First-principles data

With PBEsol on HSE06 geometries, we obtain for an O vacancy (charge +2; 4.5 Å into the orthorhombic Hf0.5Zr0.5O2 from the interface; nearest its centre are O at 2.1 Å, O at 2.3 Å and Zr at 2.3 Å) in a stack of orthorhombic Hf0.5Zr0.5O2(100) on amorphous SiO2 (remark: atoms' shifts narrowly missed their lab check; one small model of the interface; the alloy is an ordered stand-in) a defect-induced O 1s BE shift in the initial-state approximation (one atom, 2.1 Å from the defect center) of 0.14 eV, a defect-induced O 1s BE shift in the initial-state approximation (one atom, 2.3 Å from the defect center) of 0.50 eV, a defect-induced Zr 3d BE shift in the initial-state approximation (one atom, 2.3 Å from the defect center) of 0.35 eV, a defect-induced Hf 4f BE shift in the initial-state approximation (one atom, 2.4 Å from the defect center) of -0.04 eV, a defect-induced Hf 4f BE shift in the initial-state approximation (one atom, 2.5 Å from the defect center) of 0.19 eV and an initial-state ΔBE(O 1s) due to the defect (avg. of 2 atoms, 2.6 Å from defect center) of 0.33 eV.
With PBEsol on HSE06 geometries, we obtain for an O vacancy (charge +2; 3.5 Å into the amorphous Al2O3 from the interface; nearest its centre are O at 1.9 Å, Al at 1.9 Å and Al at 2.0 Å) in a stack of Al2O3/Ge(001) interface (remark: atoms' shifts narrowly missed their lab check; one small model of the interface; includes a wider rearrangement of the stack) a defect-induced O 1s BE shift in the initial-state approximation (one atom, 1.9 Å from the defect center) of 0.06 eV, a defect-induced Al 2p BE shift in the initial-state approximation (one atom, 1.9 Å from the defect center) of 1.24 eV, a defect-induced Al 2p BE shift in the initial-state approximation (one atom, 2.0 Å from the defect center) of -0.05 eV, a defect-induced O 1s BE shift in the initial-state approximation (one atom, 2.4 Å from the defect center) of 1.63 eV, a defect-induced O 1s BE shift in the initial-state approximation (one atom, 2.5 Å from the defect center) of 2.46 eV and a defect-induced O 1s XPS binding energy shift in the initial-state approximation for the one atom of the lower-valued of 2 types located 2.7 Å from the center of the defect of 0.98 eV.